1. KIn5S8 in No. 12: r²SCAN number of 3p electrons per potassium atom in filled states 6.0, centroid of the occupied K 3p PDOS (E_VBM = 0) -13.32 eV, number of 5s electrons per indium atom in filled states 0.9, centroid of the occupied In 5s PDOS (E_VBM = 0) -5.60 eV, number of 5p electrons per indium atom in filled states 1.5, number of 3p electrons per sulfur atom in filled states 4.7
2. C12H22Cl2MgN10O6 in No. 2: r²SCAN+rVV10 number of 2p electrons per carbon atom in filled states 2.7, centroid of the occupied C 2p PDOS (E_VBM = 0) -5.35 eV, number of 2p electrons per oxygen atom in filled states 5.1, centroid of the occupied O 2p PDOS (E_VBM = 0) -3.72 eV, number of 2p electrons per nitrogen atom in filled states 3.4, centroid of the occupied N 2p PDOS (E_VBM = 0) -4.28 eV
3. Ag2ScF6 in No. 58: r²SCAN number of 4d electrons per silver atom in filled states 9.6, band center ε_4d − E_F of occupied Ag states -1.82 eV, number of 3d electrons per scandium atom in filled states 1.0, band center ε_3d − E_F of occupied Sc states -4.50 eV, number of 2p electrons per fluorine atom in filled states 5.6, band center ε_2p − E_F of occupied F states -3.88 eV
4. perovskite rubidium copper trifluoride in No. 140: r²SCAN+U number of 4p electrons per rubidium atom in filled states 6.0, centroid of the occupied Rb 4p PDOS (E_VBM = 0) -7.57 eV, number of 3d electrons per copper atom in filled states 9.1, centroid of the occupied Cu 3d PDOS (E_VBM = 0) -2.69 eV, number of 2p electrons per fluorine atom in filled states 5.8, centroid of the occupied F 2p PDOS (E_VBM = 0) -2.39 eV
5. Y3NiPd2In3 in No. 189: r²SCAN number of 5s electrons per indium atom in filled states 1.1, band center ε_5s − E_F of occupied In states -5.79 eV, number of 5p electrons per indium atom in filled states 2.3, band center ε_5p − E_F of occupied In states -2.44 eV
6. Rb4PuO4 in No. 12: r²SCAN+rVV10 number of 2p electrons per oxygen atom in filled states 4.8, band center ε_2p − E_F of occupied O states -3.72 eV
7. Sc2NiSi in No. 11: r²SCAN number of 3d electrons per scandium atom in filled states 1.8, band center ε_3d − E_F of occupied Sc states -1.91 eV, number of 3d electrons per nickel atom in filled states 8.9, band center ε_3d − E_F of occupied Ni states -2.13 eV, number of 3p electrons per silicon atom in filled states 3.5, band center ε_3p − E_F of occupied Si states -2.73 eV
8. CaVO2 in R-3m: r²SCAN+U number of 3d electrons per vanadium atom in filled states 3.5, centroid of the occupied V 3d PDOS (E_VBM = 0) -1.28 eV, number of 2p electrons per oxygen atom in filled states 5.2, centroid of the occupied O 2p PDOS (E_VBM = 0) -4.62 eV
9. BaGaSn2 in P21/m: r²SCAN number of 5s electrons per tin atom in filled states 1.5, band center ε_5s − E_F of occupied Sn states -7.42 eV, number of 5p electrons per tin atom in filled states 2.9, band center ε_5p − E_F of occupied Sn states -2.82 eV
10. La3Cu4Ge4 in Immm: r²SCAN number of 4s electrons per germanium atom in filled states 1.4, band center ε_4s − E_F of occupied Ge states -8.64 eV, number of 4p electrons per germanium atom in filled states 3.2, band center ε_4p − E_F of occupied Ge states -2.55 eV
11. SrYScTe4 in P2/m: r²SCAN+rVV10 number of 4d electrons per yttrium atom in filled states 1.9, number of 3d electrons per scandium atom in filled states 1.7, number of 5s electrons per tellurium atom in filled states 1.8, centroid of the occupied Te 5s PDOS (E_VBM = 0) -10.62 eV, number of 5p electrons per tellurium atom in filled states 4.8, centroid of the occupied Te 5p PDOS (E_VBM = 0) -2.20 eV
12. Zn4MnTe5 in No. 8: r²SCAN+rVV10 number of 3d electrons per zinc atom in filled states 10, centroid of the occupied Zn 3d PDOS (E_VBM = 0) -6.88 eV, number of 3d electrons per manganese atom in filled states 5.4, centroid of the occupied Mn 3d PDOS (E_VBM = 0) -3.02 eV, number of 5s electrons per tellurium atom in filled states 1.9, centroid of the occupied Te 5s PDOS (E_VBM = 0) -11.11 eV
13. Y2Au3InAl4 in No. 115: r²SCAN number of 4d electrons per yttrium atom in filled states 2.1, band center ε_4d − E_F of occupied Y states -2.21 eV, number of 5d electrons per gold atom in filled states 9.5, band center ε_5d − E_F of occupied Au states -5.71 eV, number of 5s electrons per indium atom in filled states 1.0, band center ε_5s − E_F of occupied In states -6.77 eV
14. Ta3Te2Se4 in No. 156: r²SCAN+rVV10 number of 5d electrons per tantalum atom in filled states 3.9, band center ε_5d − E_F of occupied Ta states -2.78 eV, number of 5s electrons per tellurium atom in filled states 1.8, band center ε_5s − E_F of occupied Te states -11.06 eV, number of 5p electrons per tellurium atom in filled states 4.1, band center ε_5p − E_F of occupied Te states -2.81 eV
15. Cu2FeScO4 in No. 164: r²SCAN+U number of 2p electrons per oxygen atom in filled states 5.1, centroid of the occupied O 2p PDOS (E_VBM = 0) -4.39 eV
16. Tl4ThTe4 in No. 12: r²SCAN+rVV10 number of 6s electrons per thallium atom in filled states 1.8, centroid of the occupied Tl 6s PDOS (E_VBM = 0) -4.87 eV, number of 6p electrons per thallium atom in filled states 1.1, number of 6d electrons per thorium atom in filled states 2.4, number of 5f electrons per thorium atom in filled states 0.6, centroid of the occupied Th 5f PDOS (E_VBM = 0) -1.06 eV